HSE06 hybrid DFT predicts that rhombohedral Cu₂Ti₃CrS₈ (R3̄m) (remark: not the ground state) has a density of states within about 0.4 eV of the Fermi level of 0.178 states/eV per atom and a largest spin moment on one atom of 2.918 μB.
r²SCAN+D3(BJ) predicts that cubic Cs₂RuCl₆(110) (Fm3̄m) (film thickness 10.7 Å) has a largest spin moment on one atom of 1.460 μB.
MACE-MPA-0 (machine-learned potential) predicts that Sc3Co2Zn (P4/mmm) has a bulk modulus of 92 GPa.
DFT (PBEsol) gives the Sn_Ta defect in tetragonal TiTa₂ (I4/mmm) (1 out of 18) a substitution energy of -1.16 eV.
AM05 gives tetragonal Au₂Cu₃(110) (I4/mmm) (film thickness 8.6 Å) a work function of 4.96 eV.
r2SCAN meta-GGA gives cubic ScRuNiZn(110) (F4̄3m) (film thickness 8.6 Å) a surface energy of 1.66 J/m2.
r²SCAN+D3(BJ) gives orthorhombic SrGa₂Al(001) (Pnma) (film thickness 11.4 Å) a surface energy of 1.03 J/m2.
r²SCAN+rVV10 gives the Ga_Al defect (site 1 of 2) in hexagonal TiCoAl (P6₃/mmc) (1 out of 12) (remark: doubtful: the average over energy may be far from the value at the Fermi level itself, and can even change the other way) a density of states within about 0.4 eV of the Fermi level of 0.334 states/eV per atom.
DFT (PBEsol) predicts that the v_Cu× defect in tetragonal CsNa₂CuO₂ (I4/mmm) (30-atom simulation cell) has a net spin moment of the cell of 1 μB and a largest spin moment on one atom of 0.121 μB.
r²SCAN+SOC gives the Nb_Ti× defect (site 2 of 2) in rhombohedral Ti₆NbMoC₄ (R3m) (24-atom simulation cell) a density of states within about 0.4 eV of the Fermi level of 0.681 states/eV per atom.
r2SCAN meta-GGA gives orthorhombic TiNiP(001) (Pnma) (film thickness 6.9 Å) (remark: doubtful: the cells may be in different spin or electronic states, so their differences needn't come from the stated change) a surface energy of 2.25 J/m2.
HSE06 hybrid DFT gives the Pt_Ni defect in trigonal ScNi₂B (P3₂12) (1 out of 18) a calculated gap between filled and empty levels of 0.000 eV.